First-principles data

- a (100) superlattice of anatase TiO2 and ZrO2, 1 and 1 cation planes in turn, stress-free, space group P21/m: r²SCAN+rVV10 (remark: not checked against measurements) average bond length at the Zr sites 2.076 Å, shortest bond distance involving zirconium 2.033 Å, ECN of Zr 5.8, greatest distance of any Zr atom from its ideal site 0.22 Å, average bond length at the Ti sites 1.946 Å, shortest bond distance involving titanium 1.841 Å
- O adsorbed on clean Cu(110), coverage 16.7 nm⁻², reaction H2O(g) → O(surface) + H2(g), 0.72 nm^2 surface supercell: rev-vdW-DF2//r²SCAN+rVV10 (remark: r2SCAN+rVV10 missed its lab check; a rebuilt layer, which a real surface needn't reach; r2SCAN+rVV10's magnetism here may be an artefact) ΔE_r averaged over coverage from 0 to this value 0.93 eV
- clean RuAl(110), C atom (bonded to 2 H and 2 C) of intact adsorbed (2,4-dimethylpentadienyl)(ethylcyclopentadienyl)ruthenium, adsorbate coverage of 1.00 per nm²: r²SCAN ΔSCF on r²SCAN+rVV10 geometries (remark: not checked against measurements; partly dissociated, with a bond stretched by over 18%) core-level C 1s binding-energy shift (relative to C bonded to 2 H and 2 C in gaseous Ru(EtCp)(dmpd), after adding the adsorbate-free surface's work function) -0.88 eV, initial-state part of the C 1s shift (relative to C bonded to 2 H and 2 C in gaseous Ru(EtCp)(dmpd), after adding the adsorbate-free surface's work function) 1.51 eV, final-state (screening) part of the C 1s shift (relative to C bonded to 2 H and 2 C in gaseous Ru(EtCp)(dmpd), after adding the adsorbate-free surface's work function) -2.39 eV
- H2S/Ge(100)-p(2×2), clean surface with buckled dimers, molecularly adsorbed at 0.78 per nm²: rev-vdW-DF2//r²SCAN+rVV10 (remark: the same calculation in r2SCAN+rVV10 missed its lab check) adsorption energy, negative when adsorption is favourable -0.66 eV
- atomic O adsorbed on Si-terminated tetragonal MoSi2(112) precovered with 12.1 O per nm², cell cross-section 1.24 nm^2: r²SCAN+rVV10//rev-vdW-DF2 (remark: the same calculation in rev-vdW-DF2 missed its lab check on clean surfaces; the surface itself rearranges; the layer rearranges into a higher form than its reference, and a lower one may exist; the layer has a lower arrangement that the search missed; may include a further rebuilding of the surface) reaction energy of formation from gaseous H2O and gaseous H2 -0.99 eV, ΔΔE_ads vs. clean surface (positive = weaker binding) -0.10 eV
- splitting of surface-bound MoO2NCl into surface-bound MoO2Cl and one nitrogen adatom on the (001) face of beta-Mo2N terminated by molybdenum and nitrogen: harmonic transition-state theory on rev-vdW-DF2 (remark: this method missed its lab check on barriers) log10(k_1/s⁻¹), forward step, T = 200 °C 4.0, log10(k_1/s⁻¹), forward step, T = 300 °C 5.6, log10(k_1/s⁻¹), forward step, T = 400 °C 6.8, log10(k_rev/s⁻¹) at 300 °C, per site at unit coverages 2.1
- hydroxylated (0001) surface of wurtzite ZnO, bearing 5.6 bridging OH per nm², after uptake of 3.7 HF per nm², removal of one surface atom as H2O(g), 1.08 nm^2 surface supercell: RPBE//r²SCAN+rVV10 (remark: not checked against measurements; a rebuilt layer, which a real surface needn't reach; an upper bound; the polar slab has an unscreened field) removal energy of the most easily removed site found, with surface species providing any ligands 0.77 eV
- trigonal tellurium (P3_121, no. 152), magnesium interstitial defect: DD-RSH-CAM shortest Mg–Te separation, defect charge +2 2.84 Å
- pair of bare Cu(111) and, as its reference, amorphous HfO2 with 6.7 OH/nm², initial uptake of HfI4 with no inhibitor, partial pressure of the precursor: 10 Pa: transition-state theory on r²SCAN+rVV10 (no better than guessing on published processes) (remark: this method missed its lab check on sticking probabilities; first steps on ideal surfaces, not a film's selectivity; one patch of a glass that a learned potential made; this approach missed its lab check on selectivity; uptake on Cu(111) may be too high; uptake on HfO2 may be too high) lg of the substrate-to-substrate uptake rate ratio, Cu(111) divided by HfO2, T = 150 °C 0.0, lg of the substrate-to-substrate uptake rate ratio, Cu(111) divided by HfO2, T = 250 °C 0.0, lg of the substrate-to-substrate uptake rate ratio, Cu(111) divided by HfO2, T = 350 °C 0.0
- the reaction SiCl2OCH(CH2N(CH3)2)(CH3)* → SiClOCH(CH2N(CH3)2)(CH3)* + Cl* on Ni/Si-terminated NiSi(010) (axes b < a < c): harmonic transition-state theory on r²SCAN+rVV10//rev-vdW-DF2 (remark: the same calculation in rev-vdW-DF2 missed its lab check on barriers; the surface itself rearranges) log10(k_1/s⁻¹), forward step, T = 200 °C 6.1, log10(k_1/s⁻¹), forward step, T = 300 °C 7.3, log10(k_1/s⁻¹), forward step, T = 400 °C 8.2, log10(k_rev/s⁻¹) at 300 °C, per site at unit coverages 4.2
- gaseous MoOCl: ωB97M-V//PBE0-D3(BJ) ground-state spin multiplicity (2S+1) 4
- diamond cubic silicon (Fd-3m, no. 227), carbon interstitial defect, uncharged defects, concentration 1×10^20 cm^-3: PBEsol (partly with r²SCAN force constants) + T-matrix and Boltzmann transport (remark: the same calculation in r2SCAN missed its lab check; rough, as its electronic state depends on the k-points; rough, as it relaxed to another structure than r2SCAN's; that move may be an artifact of one k-point; rough, as its distortion may be an artifact of one k-point) lattice thermal conductivity κ_L at room temperature with the defect modeled as a massless force-constant perturbation 50.4 W/mK
- gaseous Ti(SH), name: (sulfanyl)titanium: ωB97M-V//ωB97X-D3(BJ) multiplicity of the electronic ground state 4
- the gas-phase dissociative ionization e⁻ + ScCl3(NCMe) → ScCl3 + MeCN⁺ + 2 e⁻, NCMe: acetonitrile: ωB97M-V//ωB97X-D3(BJ) (remark: not checked against measurements) minimum energy thermochemically required for the reaction at 0 K 13.24 eV
- Ga-Zn-O in the amorphous phase (Ga:Zn at. ratio 1:2), H atom (neighbours Zn at 1.61 Å (which has 3 O), Zn at 1.75 Å (4 O); nearest O at 2.53 and 2.53 Å) at an O vacancy holding one H (charge 0; as H on metal; the missing O was bonded to 1 Ga and 2 Zn; nearest metals Zn at 1.4 Å, Zn at 2.0 Å, Ga at 2.6 Å, Ga at 3.2 Å and Zn at 3.5 Å): LAK on r²SCAN geometries (remark: not checked against measurements; a learned potential made the glass; this form is never the stable one in HSE06) isotropic part of the ¹H hyperfine tensor 9.6 MHz, smallest-magnitude principal value of the ¹H hyperfine tensor 8.3 MHz, A_mid(¹H) (hyperfine principal value of intermediate magnitude) 8.8 MHz, ¹H HFCC (largest-magnitude principal component) 11.6 MHz
- otherwise H-covered 4H-SiC(0001), reaction SiCl3CH3(g) → SiCl2CH3* + Cl* (dissociative adsorption) at two neighbouring top atoms (bare Si and bare Si), 0.98 nm² cell: r²SCAN+rVV10 d(Si–Si) at the TS (bond formed) 3.71 Å, d(Cl–Si) at the TS (bond formed) 2.41 Å, TS bond length of the Si–Cl bond that is cleaved 2.17 Å, minimum possible magnitude of the imaginary frequency at the saddle point 52 cm-1
- (31-41) twin boundary in ruthenium with the hexagonal close-packed structure: GGA-PBEsol (remark: not checked against measurements) W_sep 5.31 J m⁻²
- gallium on the hafnium site near the interface of a-HfO2 on a-InGaZn4O7, a-HfO2 side, 0.7 Å from interface 1, site with 5 O nearest neighbors: HSE (remark: one site in one model; a metastable level; this method missed its lab check) 0/-1 trap level above the valence band edge of amorphous InGaZn4O7 1.07 eV, trap level (0/-1) below E_C of a-InGaZn4O7 1.40 eV, 0/-1 trap level above the valence band edge of amorphous HfO2 0.80 eV, trap level (0/-1) below E_C of a-HfO2 4.76 eV
- a free-standing (011) film of 8 cation layers cut from polar orthorhombic (Pca21) ZrO2, polar axis c, with 1 × (O added as a peroxide) on each face per 38 Å² cell, faces named by its polarization as cut: r²SCAN+rVV10 (remark: not checked against measurements; the film left that phase as it relaxed, and what it became depends on the search) mean bond length in cation plane 7 from the P+ surface 2.167 Å, mean bond length in cation plane 8 from the P+ surface 2.095 Å
- the gas-phase dissociative electron attachment e⁻ + TiCpBr3 → TiCpBr2 + Br⁻: r²SCAN-D4//ωB97X-D3(BJ) (remark: not checked against measurements) minimum energy thermochemically required for the reaction at 0 K -0.11 eV
- clean GaN (10-10) facet, reaction Al (adatom) + Ga (top layer) → Al (top layer) + Ga (adatom) (incorporation of an adatom), periodic surface cell, 1.32 nm²: r²SCAN+rVV10 average distance from the Al adatom to its bonded host neighbors 2.67 Å, mean length of the bonds between aluminum in the uppermost layer and neighbouring host atoms 1.82 Å
- removal of the CH3NC(CH3)NCH2 ligand from adsorbed Rh(CH3NC(CH3)NCH2) on Rh(111) to form Rh* + CH3NC(CH3)NCH2*: RPBE//rev-vdW-DF2 forward activation barrier from the adsorbed reactant 0.26 eV
- Mg-doped anatase TiO2 with 1 Mg substituting for Ti and 1 oxygen vacancy per 12 formula units, lowest-energy config. found, stress σ = 0, s.g. P1, ideal anatase axes a ≤ b: PBEsol on r²SCAN+rVV10 geometries (remark: not checked against measurements) mean Z*_aa(Ti) 6.28 e, mean titanium dynamical effective charge along the b axis 5.71 e, mean Ti Born charge Z* parallel to the c axis 5.47 e, mean Z*_aa(Mg) 2.41 e, mean magnesium dynamical effective charge along the b axis 2.04 e, mean Mg Born charge Z* parallel to the c axis 2.37 e
- bond scission of adsorbed CH3C(C)CH that gives CH3CC* and CH* on the Si-terminated (110) surface of Mo5Si3: optB88-vdW//rev-vdW-DF2 (remark: the same calculation in rev-vdW-DF2 missed its lab check) forward activation barrier from the adsorbed reactant 0.82 eV